[r2SCAN meta-GGA] BaAu5 (P6/mmm, No. 191), (10-10) surface, Au-terminated, with 2 Au beneath: workfunction = 4.80 eV